Computed values

compound & case & theory & remark & result \\
\hline
AlMe3 adsorbed on hydroxylated bixbyite In2O3(111), with 3.4 bridging OH per nm² & not dissociated, surface concentration 0.56E14 cm-2 & r2SCAN+rVV10 & at best metastable, as a reacted form is lower in r2SCAN+rVV10 & deformation energy of the surface 0.34 eV; deformation energy of the adsorbate 0.86 eV; interaction energy of the deformed adsorbate and surface -3.39 eV; nonlocal dispersion term of the adsorption energy -0.44 eV \\
gas-phase reaction GeMe3(dmae) → GeMe3 + dmae & dmae: 2-dimethylaminoethoxo & PBE0-D3(BJ) & - & Ge-O distance to the leaving ligand in the reactant 1.795 Å; Ge-N distance to the leaving ligand in the reactant 3.388 Å; total Wiberg-Mayer bond order to the leaving ligand 0.75; relaxed force constant of the bond that breaks 337 N/m; Bader charge on the leaving ligand in the reactant -0.67 e; electronic dissociation energy to unrelaxed fragments 402 kJ/mol \\
zinc-blende GeSi & Br$_{Ge}$, ordered model, q = +1, n$_{def}$ = 1×10²⁰ cm⁻³, without phonon-carrier scattering & HSE06 (partly with r2SCAN force constants) + T-matrix and Boltzmann transport & the same calculation in r2SCAN missed its lab check on dopants that give free carriers; rough, as its electronic state depends on the k-points; the real, disordered material conducts heat much less well; rough, as an atom is too loosely held to be harmonic & mean phonon-defect scattering rate from the mass change alone (0.5 THz) 9.5e-05 ns⁻¹; mean phonon-defect scattering rate from the mass change alone (1 THz) 0.0017 ns⁻¹; mean phonon-defect scattering rate from the mass change alone (1.5 THz) 0.010 ns⁻¹; mean phonon-defect scattering rate from the mass change alone (2 THz) 0.046 ns⁻¹; mean phonon-defect scattering rate from the mass change alone (3 THz) 0.77 ns⁻¹; mean phonon-defect scattering rate from the mass change alone (4 THz) 0.92 ns⁻¹ \\
gaseous CuCl(N2) & name: chloro(dinitrogen)copper & ωB97M-V without VV10//ωB97X-D3(BJ) & - & dipole moment 5.76 D \\